Simulation summary

| Compound | Symmetry | Case | Functional | Remark | Result |
|---|---|---|---|---|---|
| beta-Si3N4 | P63/m | vacancy of N next to a vacancy of Si, charge 0, spin 1/2, on the N site with 3 Si at a mean 1.73 Å, about Cs symmetry, nucleus: Si with 4 N at 1.70 to 1.77 Å, 3.41 Å from the atom with the most spin, mean of 2 alike | hybrid DFT (HSE06) | the isotropic part lacks core polarization | smallest-magnitude principal value of the ²⁹Si hyperfine tensor 1.62 MHz; intermediate-magnitude principal value of the ²⁹Si hyperfine tensor 2.66 MHz; largest-magnitude principal value of the ²⁹Si hyperfine tensor 2.86 MHz |
| [TiO(HPO4)(H2O)4] = [Ti(HPO4)(OH)3(H2O)2]⁻ + H⁺ in aqueous solution | - | ligand, in any protonation state: phosphate | ωB97M-V/C-PCM//B3LYP-D4 with no outer waters and a literature proton hydration energy | the same calculation in ωB97M-V/SMD missed its lab check | dissociation constant (pKa, 25 °C) -4.1 |
| amorphous In-Zn-O with In:Zn = 5:1 | - | O atom (bonded to 2 In and 1 Zn; 3.44 Å from the defect) at interstitial H (charge +1; as a hydroxyl; nearest metals In at 2.4 Å, In at 2.5 Å, In at 2.6 Å, In at 2.8 Å and In at 3.3 Å) | DFT (r2SCAN) | not checked against measurements; a learned potential made the glass; without the cell's charged background, about 0.2 eV higher per unit of positive charge; with the core hole its sign may differ | initial-state contribution to the O 1s binding energy shift from the average over O atoms in the defect-free film -0.46 eV; initial-state ΔBE(O 1s) vs. the same atom without the defect 0.19 eV |
| a-Al2O3 slab with 7.2 surface OH per nm² | - | Mo(CO)6 adsorbed on a full inhibitor layer of CF3COOH (bound by CF3COOH + OH* → C2O2F3* + H2O; 3.6 per nm²), less one molecule per cell,, 1.11 nm² surface unit cell | HSE06-D3(BJ)//r²SCAN+rVV10 | not checked against measurements; one patch of a glass that a learned potential made; the slab has a lower form | energy of molecular adsorption, with negative values meaning bound -0.95 eV |
| 2L MoSe2 (R-type, midpoint of the AbA BcB → AbA CaC path) | - | bottom-up stacking notation, uppercase anions | HSE06-D3(BJ) on r²SCAN+rVV10 geometries | not checked against measurements; sensitive to the layer spacing, which this method didn't relax | total energy referenced to the AbA BcB-stacked structure 29.87 meV per unit cell |
| Pd16S7 | I-43m | r2SCAN structure | HSE06 + Boltzmann transport with a constant relaxation time | the same calculation in r2SCAN missed its lab check on Hall coefficients for a constant mean free path | ordinary low-field Hall coefficient RH at 295 K (negative for electrons) 12.8 ×10⁻¹⁰ m³/C |
| isolated neutral Na–Re atom pair | - | lowest-lying state found, measured from the free-atom dissociation limit | scalar-relativistic MP2 | not checked against measurements; lacks spin-orbit coupling, which matters here; less sure, as one determinant describes the pair poorly | interatomic potential at 2.2 Å 1.633 eV; interatomic potential at 2.4 Å 0.790 eV |
| gas-phase dissociative electron attachment e⁻ + RhCp(CO)(NCMe) → Rh(CO)(NCMe) + Cp⁻ | - | NCMe: acetonitrile | r²SCAN-D4//ωB97X-D3(BJ) | not checked against measurements | thermodynamic threshold (T = 0 K) 1.39 eV |